Calculated properties

According to HSE06 on r2SCAN geometries, an In atom (bonded to 6 O; 3.66 Å from the defect) at interstitial H (charge -1; as H on metal; nearest metals Ga at 1.7 Å, In at 2.1 Å, Ga at 2.5 Å, Ga at 3.1 Å and Ga at 3.4 Å) in amorphous In-Ga oxide (In:Ga = 1:2) (remark: such values missed their lab check, which had only other elements; a learned potential made the glass; usually not the lowest form at this charge) has a ¹¹⁵In nuclear quadrupole coupling constant (C_Q) of -176 MHz.

According to optB88-vdW//rev-vdW-DF2, Al(acac)Cl2 adsorbed on Al/Cu-terminated θ-CuAl2(101) (acac: acetylacetonate) (remark: the same calculation in rev-vdW-DF2 missed its lab check on binding energies; some starts fell apart, so it may be short-lived) has a harmonic ΔG_ads at 200 °C, 10 Pa of 0.25 eV, a harmonic ΔG_ads at 300 °C, 10 Pa of 0.56 eV and a harmonic ΔG_ads at 400 °C, 10 Pa of 0.87 eV.

According to DFT-r2SCAN, an O atom (neighbours Zn at 1.92 Å (which has 3 O), Zn at 1.99 Å (4 O), Zn at 2.00 Å (4 O), Zn at 2.06 Å (3 O); 2.91 Å from the defect) at an O vacancy holding two H (charge 0; as two H on metals; the missing O was bonded to 2 Ga and 1 Zn; nearest metals Ga at 1.8 Å, Zn at 2.0 Å, Ga at 2.8 Å, Zn at 3.2 Å and Zn at 3.3 Å) in amorphous gallium-zinc oxide (1:5 Ga:Zn) (remark: not checked against measurements; a learned potential made the glass; includes a lasting rearrangement of the glass; with the core hole its sign may differ) has an initial-state O 1s core-level binding energy shift relative to the O average in the defect-free film of 0.79 eV and a ΔEB(O 1s, initial state) with respect to the same site in the defect-free cell of 0.65 eV.

At the dielectric-dependent range-separated hybrid r2SCAN level, H-adatom-decorated Mn_Mo in isolated 1L 2H-MoSe2 shows a favoured charge state q for EF in the middle of the gap of 0.00 e, a q_max (stable charge states) of 1 e and a lowest stable charge state of -1 e.

At the HSE06-D3(BJ)//r2SCAN+rVV10 level, the etch step (*N)2(*NH)Si(CH3) + HF(g) + H2O(g) → (*N)2SiF(CH3)···*NH2 + H2O(g) (HF adding across the Si-N back bond (to *NH), with H2O as the proton's relay) on (0001)-oriented β-Si3N4 covered by NH2 and NH species at respective areal densities of 6.0 and 6.0 per nm² (1.50 nm² cell) (remark: not checked against measurements) shows an energy of the separated products relative to the separated reactants of 0.71 eV, a rxn energy (sep. reactants → sep. products, best site found) of 0.56 eV and a reaction energy before product desorption (relative to isolated reactants) of 0.03 eV.

At the level of a mean-field microkinetic model on rev-vdW-DF2 (worse than guessing on published processes), the NiCl2/H2 thermal ALD process for Ni on Ni(111) (doses: 10 Pa for 2 s then 100 Pa for 10 s, with 5 s purges) (remark: this model missed its lab check; growth may be false or begin too cold, as the functionals may put it too far downhill; no growth of Ni; growth may be false, as a reactant would probably just condense) shows a net Ni loading per cycle at T = 100 °C of 0.021 atoms/nm².

At the DFT-r2SCAN level, the Ar atom at the Cu/Ta2N coincidence interface with Cu(111) parallel to Ta-terminated trigonal Ta2N(0001) (most stable site, one solute atom per 0.72 nm², matched at 13:9 surface cells, rotated by 13.9°, Ta2N strained by -1.2% and -1.2%) (remark: an idealized interface, with no sites tried inside the Ta2N) shows a closest Ar-Cu separation at the solute atom of 2.46 Å, a Bader charge of the Ar solute of -0.14 e and a site volume of the Ar solute from Voronoi tessellation of 13.9 Å3.

At the r2SCAN+rVV10 level, a shorted ferroelectric capacitor with P4mm KNbO3(001) meeting the terminal Rh plane of RhAl(001) at both interfaces (16 cation planes thick, ending in NbO2 below and KO above, CsCl-type RhAl strained to fit the film, abrupt single-domain model, polarized toward the top interface, planes counted from the interface that the polarization points away from) (remark: not checked against measurements; the electrode is strained by up to 5.6%) shows an out-of-plane polar cation–anion displacement in cation layer 1 of 0.08 Å, an out-of-plane polar cation–anion displacement in cation layer 2 of 0.12 Å, an out-of-plane polar cation–anion displacement in cation layer 3 of 0.15 Å, an out-of-plane polar cation–anion displacement in cation layer 4 of 0.10 Å, an out-of-plane polar cation–anion displacement in cation layer 5 of 0.15 Å and an out-of-plane polar cation–anion displacement in cation layer 6 of 0.10 Å.

According to HISS, the tin–phosphorus complex (Sn_Si–P_Si) in low quartz (SiO2) (net spin 0 μB at charge +1 and 1 μB at charge 0) (remark: one vibration describes it poorly; such values missed their lab check) has a Huang–Rhys factor in charge state +1, starting from the geometry of charge state 0 of 100, an effective harmonic phonon energy of the q = +1 potential energy curve in the +1/0 configuration coordinate diagram of 20 meV, a Huang–Rhys factor in charge state 0, starting from the geometry of charge state +1 of 66, an effective harmonic phonon energy of the q = 0 potential energy curve in the +1/0 configuration coordinate diagram of 25 meV and an emission bandwidth at 0 K for hole capture by a center of charge 0 of 0.64 eV.

At the rev-vdW-DF2 level, Pt_2 cluster on monolayer MoTe2 (unreacted with the surface) (remark: the same calculation in r2SCAN+rVV10 missed its lab check) shows an energy of the non-flat (heaped or upright) geometry referenced to the flat-lying geometry of 0.73 eV.

According to DFT-r2SCAN, Zn2SnO4 (P4122) doped with 1.5×10^21 cm^-3 Mo on Zn sites (6.25% substitution) (periodic array of neutral dopants, site beside 6 O, at the undoped r2SCAN lattice, site symmetry 2) (remark: not checked against measurements) has an average bond length around Mo of 2.118 Å, a distance from Mo to its closest neighboring atom of 2.093 Å, a longest bond length around Mo of 2.143 Å, a displacement of the Mo atom from its ideal lattice site of 0.07 Å, a supercell magnetic moment per dopant atom of 3 Bohr magnetons and an average first-shell distance around the replaced atom in the undoped lattice of 2.123 Å.

At the r2SCAN ΔSCF on r2SCAN+rVV10 geometries level, a C atom (in C5H7CuO2; bonded to O and 2 C; one of 2 alike) of the adsorbed product of the step Cu(acac)2 → Cu(acac)* + acac* on bare Al(111) (coverage 0.91 per nm²) (remark: its lab check passed, but had no case like this; the product may have lower forms; a charge-transfer final state, so the main line may lie higher) shows a C 1s core-level binding energy (CLBE, Fermi-level reference, aligned to one measured peak) of 286.03 eV.

At the PBEsol on rescaled r2SCAN geometries level, a freestanding 1.47-nm-thick (100)-oriented thin film of Cu3Al (Pmmn) (with the a axis shorter than b, 7 atomic layers) (remark: this method missed its lab check on elements' work functions) shows a Φ of 4.88 eV.

According to PBEsol on r2SCAN geometries, a-SiOₓ with x = 1.5 and one extra Rh atom (Fermi level at mid-gap) (remark: not checked against measurements; the glass is a bond-switching model; no lower charge was tried) has an energetically favored charge state of -1 e.

At the HSE06 on r2SCAN geometries level, an O atom (bonded to 3 In and 1 Zn; 2.51 Å from the defect) at an O vacancy (charge +2; the missing O was bonded to 3 In; nearest metals In at 2.1 Å, In at 2.3 Å, In at 2.4 Å, In at 3.0 Å and In at 3.2 Å) in non-crystalline In–Ga–Zn oxide with [In]:[Ga]:[Zn] = 5:1:6 (remark: such values missed their lab check; a learned potential made the glass) shows a NQCC C_Q for ¹⁷O of 2.15 MHz.

At the PBEsol on r2SCAN geometries level, vacancy-mediated migration of lanthanum in MoP (P-6m2) (on Mo's site, paired with a vacancy of Mo, rich limits set by the pure elements or spontaneous vacancies, ignoring other compounds) (remark: the same calculation in r2SCAN missed its lab check; a structure wasn't relaxed in its final electronic state; a saddle isn't fully relaxed; an upper bound; diffusion in real samples may be far faster) shows an activation energy of diffusion with equilibrium vacancies, Mo-rich of 6.06 eV and an activation energy of diffusion with equilibrium vacancies, P-rich of 4.53 eV.

At the DD-PBE0 on HSE06 geometries level, the vacancy–aluminum complex (v_O–Al_Y) in cubic Y2O3 (charge -1, spin 1/2, on the Y site with 6 O at a mean 2.28 Å, about C1 symmetry, nucleus: Al with 2 O at 1.80 to 1.81 Å, part of the defect, 3.31 Å from the atom with the most spin) (remark: the isotropic part lacks core polarization) shows a ²⁷Al isotropic hyperfine coupling constant of -119 MHz and an axial part b of the aluminum-27 hyperfine interaction (A∥ = A_iso + 2b) of 16.8 MHz.

At the optB88-vdW//rev-vdW-DF2 level, SiH3CH3* → SiH2CH3* + H* over Si-terminated CoSi2(111) in the presence of 5.4 CH3 per nm² (1.12 nm² cell) (remark: the same calculation in rev-vdW-DF2 missed its lab check on clean surfaces' barriers; the surface itself rearranges; DFT didn't follow the whole path; it binds differently on the clean surface) shows a change in transition-state energy from the clean surface, with both energies relative to the gas of -0.15 eV.

According to LAK on r2SCAN geometries, an O atom (bonded to 2 In and 2 Zn at 2.02 to 2.56 Å) in non-crystalline In–Ga–Zn oxide with [In]:[Ga]:[Zn] = 2:1:2 (defect-free, quenched sample 6) (remark: such values missed their lab check; a learned potential made the glass) has a NQCC C_Q for ¹⁷O of 3.70 MHz.

According to LAK on r2SCAN geometries, an In atom (bonded to 6 O; 3.20 Å from the defect) at an O vacancy holding one H (charge -1; as H on metal; the missing O was bonded to 1 In, 1 Ga and 2 Zn; nearest metals Ga at 2.0 Å, Zn at 2.1 Å, Zn at 2.1 Å, In at 2.5 Å and Ga at 3.3 Å) in non-crystalline In–Ga–Zn oxide with [In]:[Ga]:[Zn] = 3:1:2 (remark: such values missed their lab check, which had only other elements; a learned potential made the glass; it may ionize in a larger cell; metals trap two of the electrons, and in HSE06 such forms are almost never as stable as charge +1) has a ¹¹⁵In nuclear quadrupole coupling constant (C_Q) of 286 MHz.

According to ωB97X-D3(BJ), an intermediate of the gas-phase oxygen transfer Ir(CH2CHCH2)(CO)3 + N2O → IrO(CH2CHCH2)(CO)3 + N2 (singlet, in which the incoming O or N is bound to a CO's carbon) has a N–O distance (bond broken in the reaction) of 3.33 Å, a Mayer bond index of the N-O bond that the reaction cleaves of 0.00, an Ir-O bond distance (bond that forms during the reaction) of 2.15 Å and a Mayer bond order for the iridium–oxygen bond established in the course of the reaction of 0.46.

At the r2SCAN+rVV10 level, (0001)-oriented WZ GaN between two shorted SrVO3(001) electrodes terminated by VO2 planes (8 cation planes thick, cubic perovskite SrVO3 strained to fit the film, abrupt single-domain model, planes counted from the interface that the polarization points away from) (remark: not checked against measurements; an electrode reconstructed) shows an out-of-plane polar cation–anion displacement in cation layer 7 of 0.61 Å and an out-of-plane polar cation–anion displacement in cation layer 8 of 0.61 Å.

At the B3LYP-D4/C-PCM level, the second transition state in the aqueous cleavage of the Si-Ge bond of Si(OH)-Ge at a corner of a ten-atom cage cut from silicon and capped with H, as on a (111) face, with Si elsewhere (a cluster model of SiGe) by water (3 further explicit waters, in pure water, direct path with no adduct; at this point: H transfer) shows a Si–Ge distance to the leaving group of 4.747 Å and a magnitude of the imaginary frequency ν‡ of 891 cm⁻¹.

According to HSE06 band edges on the r2SCAN+rVV10 line-up, a wurtzite Ga0.67Sc0.33N(0001) capacitor with short-circuited Mo(110) electrodes (8 cation planes thick, ordered alloy with zigzag chains of the rarer cation, bcc Mo strained to fit the film, single domain) (remark: this method missed its lab check; the electrode is strained by up to 5.2%; an interface reacted) has a Schottky barrier for electrons ΦBn (P away from the contact) of 1.63 eV, an electron Schottky barrier height with polarization pointing toward the interface of 1.76 eV, a hole injection barrier at the electrode from which the polarization points away of 2.67 eV and a hole Schottky barrier height with polarization pointing toward the interface of 2.54 eV.

At the CCSD(T)//ωB97X-D3(BJ) level, gas-phase dissociative electron capture by [SbCl3(thf)] producing Cl⁻ and neutral [SbCl2(thf)] (thf: tetrahydrofuran) (remark: not checked against measurements) shows a 0 K thermochemical threshold energy of -0.08 eV.

According to ωB97X-D3(BJ), the initial complex formed between Al(C2H5)2(NH2) and NH3 in the gas phase before protolytic cleavage to Al(C2H5)(NH2)2 and C2H6 (singlet) has an Al–C distance (bond broken in the reaction) of 1.98 Å, a Mayer bond index of the Al-C bond that the reaction cleaves of 0.99, a H–N distance (bond broken in the reaction) of 1.02 Å, a Mayer bond index of the H-N bond that the reaction cleaves of 0.96, an Al-N bond distance (bond that forms during the reaction) of 2.08 Å and a Mayer bond order for the aluminum–nitrogen bond established in the course of the reaction of 0.48.

At the r2SCAN+rVV10 level, monoclinic (P21/c) Hf0.5Zr0.5O2 with Al on 6.25% of the cation sites and H on 3.12% of the anion sites (stress-free, one quasi-random Hf15Zr15Al2O62H2 cell) shows a β of 99.6 degrees and a cell volume normalised by the number of cation sites of 34.31 Å3.

According to r2SCAN on HSE06 geometries, the selenium–oxygen complex (Se_As–O_As) in zinc-blende GaAs (F-43m) (charge +1, spin 1/2, about Cs symmetry, nucleus: As with 4 Ga at 2.43 to 2.46 Å, 6.32 Å from the atom with the most spin) (remark: this charge is never the stable one; rough, as it's sensitive to the k-mesh) has a ⁷⁵As nuclear quadrupole coupling constant of 18.7 MHz.

According to PBE0-D3(BJ)//ωB97X-D3(BJ), the metathesis reaction AlH2(CH3) + BH3 → AlH3 + BH2CH3 in the gas phase (remark: not checked against measurements) has a heat of reaction ΔH at 298 K of -14.1 kJ mol⁻¹.

According to DFT-r2SCAN, an O atom (bonded to 4 Zn; 3.53 Å from the defect) at interstitial H (charge -1; as H on metal; nearest metals Zn at 1.7 Å, Zn at 1.8 Å, Zn at 1.9 Å, Zn at 2.6 Å and Zn at 3.3 Å) in amorphous gallium-zinc oxide (1:2 Ga:Zn) (remark: not checked against measurements; a learned potential made the glass; usually not the lowest form at this charge; without the cell's charged background, about 0.2 eV higher per unit of positive charge; with the core hole its sign may differ) has an initial-state O 1s core-level binding energy shift relative to the O average in the defect-free film of -0.48 eV and a ΔEB(O 1s, initial state) with respect to the same site in the defect-free cell of -0.05 eV.

According to rev-vdW-DF2, solid Pb(C9H16NS2)2 (C9H16NS2 has SMILES CCN(C(=S)[S-])C1CCCCC1) (molecular crystal, space group P-1, 2 formula units per primitive cell) (remark: this method missed its lab check on differences between like compounds) has a ΔZPVE (solid → vapor) of -1.6 kJ mol⁻¹.

According to r2SCAN with semicore states, a Ga atom (bonded to 4 O at 1.83 to 1.90 Å) in amorphous indium-gallium oxide (1:5 In:Ga) (defect-free, quenched sample 6) (remark: such values missed their lab check; a learned potential made the glass) has a ⁷¹Ga quadrupolar coupling constant C_Q of 16.4 MHz.